Simulation summary

formula & case & method & result \\
\hline
α-cristobalite SiO2(101) with a single-silanol density of 4.9 nm⁻² & band of the O-H stretch of weakly hydrogen-bonded OH bonded to Si (the lower in wavenumber of 2 such; 4 modes per cell), simulation cell of 1.6 nm² & r²SCAN+rVV10 & average length of the bonds undergoing the stretching vibration 0.968 Å; longitudinal interatomic force constant (Cartesian IFC) of the bond 47.0 eV/Å²; H-bond length d(H···O) 2.29 Å \\
β-Si3N4(0001) with 6.0 NH2 and 6.0 NH per nm² & band of the antisymmetric Si-N stretch of N bonded to Hf and two Si (one mode per cell) at the reacting site before the step N-HfCl3* + N2H4 → N-HfCl2(NHNH2)* + HCl (earlier: HfCl4 binds at N-H and loses Cl as HCl), 1.5 nm² cell & r²SCAN+rVV10 & average length of the bonds undergoing the stretching vibration 1.704 Å; longitudinal interatomic force constant (Cartesian IFC) of the bond 19.1 eV/Å²; weight of the assigned motion in the band 66 % \\